Ta₂GaC MAX phase / r2SCAN+rVV10 / formation energy per atom -0.60 eV/atom
GaSe₂ (gallium selenide) in P1̄ / QSGW with the vertex / vertex-corrected QSGW band gap 2.03 eV / minimum vertical gap E_g,dir at the vertex-corrected QSGW level 2.03 eV
Fe₄Al₃Si (iron aluminum silicide) in P4/mmm, (103)-oriented surface / r2SCAN meta-GGA / surface energy per unit area 1.81 J/m^2
Cd₃₁Be₈IrTe₄₀ (cadmium beryllium iridium telluride) in P1 / r2SCAN+rVV10 / maximum magnetic moment on an individual atom 1.36 Bohr magnetons / saturation magnetisation μ_0M_s 0.00 T / FM stabilisation energy against the most favourable competing order -3 meV per magnetic atom
Na₂SnSe₃ (sodium tin selenide) in P2₁/c / HSE06 hybrid DFT / V/N 29.0 Å3/atom
In3VO6 in Ia-3, (111) surface, on: cation / r2SCAN+U (remark: with the H2O split) / H₂O adsorption energy at a metal or metalloid cation site -1.17 eV
Mg₂Ga₂Te₅ (magnesium gallium telluride) in P3̄m1, (0001)-oriented surface / RPBE / RPBE ΔE_ads(*H) 1.45 eV
Mg8RuIr7F48 in R-3 / r2SCAN meta-GGA / V/N 12.5 Å3/atom